## YRuAsO (#129)
isotropic Eliashberg theory in PBEsol results
superconducting Tc within the isotropic approximation to Eliashberg theory: 0.0 K

## La₄PtZn (#31)
isotropic Eliashberg theory in PBEsol results
superconducting Tc within the isotropic approximation to Eliashberg theory: 5.0 K

## Mg2Cu3Zn (R-3m)
isotropic Eliashberg theory in PBEsol results
superconducting Tc within the isotropic approximation to Eliashberg theory: 0.0 K

## YTh₂ (#139)
isotropic Eliashberg theory in PBEsol results
superconducting Tc within the isotropic approximation to Eliashberg theory: 1.8 K